PET-OMat-S (machine-learned potential) gives LaCo2As2 (space group I4/mmm) a formation energy of -0.75 eV/atom. MACE-MPA-0 (machine-learned potential) gives Co2NiCu2 (space group I4mm) a formation energy of 0.11 eV/atom. PET-MAD-S 1.6 (machine-learned potential) gives MgPb3SnS5 (space group #160) a formation energy of -0.81 eV/atom. r²SCAN+SOC gives Sr2RuH6 (space group #225) a formation energy of -0.70 eV/atom.